Computed values

| formula | space group | functional | computed energy gap [eV] |
|---|---|---|---|
| orthorhombic FeCoSeTe | Pmm2, #25 | LAK | 0.00 |